{"compound": "RbLu(NH2)4", "space_group": "C2/c", "method": "r²SCAN", "electron effective mass [m_e]": 0.47}
{"compound": "Ba2P2O7", "space_group": "P1", "method": "r2SCAN shifted to the HSE06 gap", "n (λ = 589 nm, E at 43° to a)": 1.66, "n (λ = 589 nm, E at 50° to a)": 1.68, "principal refractive index at 589 nm (20° from b)": 1.70}